DFT results

Within r2SCAN+rVV10, the tetragonal LiYS2 (1 1 0) surface [#141] (film thickness 9.5 Å) is found to have an electron affinity of 2.93 eV.